DFT results

Q: What does rev-vdW-DF2 give for SiH3Cl adsorbed on an IrSi(011) slab (axes b < a < c), Si-terminated and precovered with 19.1 Ir per nm² (lateral cell area: 1.57 nm²) (remark: it may split as it lands)?
A: The shortest Cl–Ir bond length between adsorbate and surface is 2.50 Å, the longest Si-H bond length in the adsorbate is 1.49 Å and the r(Si–Cl) within the adsorbate is 2.13 Å.